Relaxed structures from a DFT study of Mg on C's site next to Si on C's site in C (Fd-3m)

They can include metastable forms, forms that only their symmetry keeps from distorting, and reference structures, such as a clean host or a free molecule. Many lattices were held, and may come from another functional. Learned potentials proposed many of the starting structures, and made any amorphous part.

A supercell with the defect (214 C, 1 Mg and 1 Si atoms, charge -1, net moment 1 μB), relaxed in HSE06:
216
Lattice="0 0 10.6793 0 -10.6793 0 10.6793 0 0" pbc="T T T"
C 4.042 -6.711 0.236
C 0.436 -10.233 0.443
C 4.004 -10.232 0.433
C 7.571 -10.238 0.44
C 2.218 -8.453 0.438
C 5.81 -8.478 0.42
C 9.33 -8.466 0.442
C 0.407 -6.714 0.434
C 7.565 -6.672 0.444
C 5.774 -4.884 0.44
C 9.343 -4.894 0.45
C 7.566 -3.11 0.445
C 4.051 -3.017 0.376
C 2.219 -1.316 0.439
C 5.8 -1.31 0.433
C 9.34 -1.332 0.448
C 0.441 -3.111 0.468
Si 2.492 -5.076 0.712
C 6.687 -9.355 1.328
C 10.211 -9.36 1.337
C 3.103 -9.349 1.323
C 1.268 -7.601 1.342
C 4.937 -7.613 1.267
C 8.451 -7.568 1.336
C 6.676 -5.776 1.34
C 10.222 -5.782 1.34
C 8.451 -4 1.338
C 4.899 -3.886 1.291
C 3.102 -2.183 1.322
C 6.684 -2.206 1.333
C 10.221 -2.212 1.339
C 1.322 -0.435 1.333
C 4.896 -0.434 1.328
C 8.451 -0.445 1.335
C 1.267 -3.937 1.444
Mg 3.815 -6.274 2.035
C 3.793 -4.472 2.012
C 2.214 -10.232 2.224
C 5.785 -10.231 2.22
C 9.332 -10.241 2.227
C 0.406 -8.484 2.225
C 3.991 -8.479 2.211
C 7.579 -8.472 2.226
C 9.336 -6.674 2.229
C 7.563 -4.888 2.228
C 5.794 -3.084 2.219
C 9.331 -3.106 2.233
C 0.422 -1.31 2.232
C 4 -1.317 2.22
C 7.565 -1.326 2.224
C 2.016 -6.71 2.262
C 5.852 -6.7 2.256
C 0.393 -4.87 2.27
C 2.156 -3.017 2.27
C 1.314 -9.355 3.119
C 8.456 -9.353 3.116
C 4.893 -9.345 3.113
C 6.707 -7.595 3.119
C 10.216 -7.569 3.124
C 8.45 -5.782 3.122
C 6.674 -3.997 3.116
C 10.199 -3.995 3.142
C 3.072 -3.886 3.119
C 1.299 -2.164 3.14
C 4.894 -2.206 3.113
C 8.447 -2.218 3.119
C 3.108 -0.434 3.116
C 6.673 -0.44 3.114
C 10.218 -0.437 3.119
C 3.047 -7.614 3.157
C 1.263 -5.785 3.153
C 5.076 -5.885 3.296
C 0.433 -10.236 4.012
C 4 -10.231 4.005
C 7.564 -10.236 4.006
C 2.2 -8.478 4.03
C 5.788 -8.464 4.008
C 9.338 -8.458 4.011
C 0.407 -6.67 4.038
C 7.576 -6.677 4.016
C 2.22 -4.884 3.994
C 5.825 -4.892 4.045
C 9.327 -4.888 4.024
C 0.43 -3.1 4.017
C 3.999 -3.084 4.014
C 7.562 -3.109 4.008
C 2.213 -1.31 4.019
C 5.783 -1.326 4.003
C 9.338 -1.333 4.01
C 4.036 -6.7 4.072
C 3.108 -9.355 4.907
C 6.676 -9.35 4.896
C 10.229 -9.344 4.899
C 1.319 -7.564 4.908
C 4.899 -7.595 4.927
C 8.457 -7.567 4.903
C 3.12 -5.776 4.896
C 6.71 -5.776 4.93
C 10.214 -5.784 4.917
C 1.331 -3.999 4.897
C 4.896 -3.997 4.894
C 8.451 -4.001 4.908
C 3.114 -2.207 4.904
C 6.673 -2.22 4.893
C 10.228 -2.221 4.906
C 1.329 -0.437 4.906
C 4.894 -0.44 4.893
C 8.452 -0.445 4.897
C 2.22 -10.238 5.791
C 5.786 -10.236 5.784
C 9.343 -10.236 5.788
C 0.439 -8.457 5.792
C 4.007 -8.472 5.799
C 7.566 -8.456 5.786
C 2.224 -6.672 5.785
C 5.796 -6.678 5.796
C 9.341 -6.675 5.799
C 0.443 -4.892 5.791
C 4.009 -4.888 5.783
C 7.586 -4.893 5.806
C 2.225 -3.11 5.786
C 5.788 -3.109 5.782
C 9.345 -3.112 5.794
C 0.442 -1.335 5.792
C 4.004 -1.326 5.784
C 7.566 -1.334 5.785
C 1.333 -9.35 6.673
C 4.896 -9.353 6.676
C 8.455 -9.346 6.675
C 3.116 -7.568 6.672
C 6.683 -7.566 6.677
C 10.232 -7.566 6.679
C 1.335 -5.783 6.676
C 4.902 -5.782 6.67
C 8.468 -5.784 6.688
C 3.118 -4 6.671
C 6.688 -4.001 6.671
C 10.239 -4.004 6.684
C 1.336 -2.226 6.679
C 4.899 -2.218 6.667
C 8.458 -2.224 6.678
C 3.115 -0.445 6.671
C 6.677 -0.445 6.672
C 10.234 -0.447 6.679
C 5.805 -4.888 7.547
C 0.444 -10.238 7.566
C 4.007 -10.241 7.552
C 7.568 -10.236 7.563
C 2.222 -8.466 7.55
C 5.791 -8.458 7.558
C 9.346 -8.457 7.566
C 0.445 -6.679 7.562
C 4.009 -6.674 7.556
C 7.579 -6.675 7.561
C 2.23 -4.894 7.563
C 9.356 -4.897 7.576
C 0.452 -3.12 7.575
C 4.013 -3.106 7.551
C 7.574 -3.112 7.565
C 2.228 -1.332 7.559
C 5.79 -1.333 7.558
C 9.348 -1.337 7.568
C 3.117 -9.36 8.431
C 6.679 -9.344 8.449
C 1.333 -7.584 8.43
C 4.904 -7.569 8.436
C 3.12 -5.782 8.442
C 6.697 -5.784 8.434
C 4.923 -3.995 8.419
C 3.119 -2.212 8.441
C 6.686 -2.22 8.448
C 4.899 -0.437 8.438
C 10.233 -9.35 8.453
C 8.459 -7.566 8.452
C 10.243 -5.786 8.463
C 1.35 -4.012 8.468
C 8.464 -4.004 8.459
C 10.241 -2.229 8.46
C 1.335 -0.448 8.454
C 8.459 -0.447 8.454
C 2.223 -10.233 9.335
C 5.792 -10.236 9.332
C 9.346 -10.238 9.343
C 0.439 -8.461 9.338
C 4.005 -8.484 9.306
C 7.572 -8.457 9.338
C 2.214 -6.714 9.306
C 5.819 -6.67 9.306
C 9.342 -6.679 9.345
C 4.051 -4.87 9.292
C 7.571 -4.892 9.342
C 2.248 -3.111 9.34
C 5.797 -3.1 9.329
C 0.45 -1.341 9.349
C 4.013 -1.31 9.321
C 7.572 -1.334 9.341
C 0.467 -4.914 9.366
C 9.355 -3.12 9.351
C 4.899 -9.355 10.214
C 8.453 -9.35 10.232
C 1.33 -9.345 10.229
C 3.122 -7.601 10.168
C 6.688 -7.564 10.218
C 10.21 -7.584 10.233
C 1.316 -5.889 10.216
C 4.933 -5.785 10.162
C 8.456 -5.783 10.235
C 6.677 -3.999 10.231
C 10.248 -4.012 10.249
C 3.224 -3.936 10.166
C 1.343 -2.23 10.242
C 4.92 -2.164 10.198
C 8.459 -2.226 10.235
C 3.113 -0.435 10.222
C 6.687 -0.437 10.228
C 10.234 -0.448 10.234
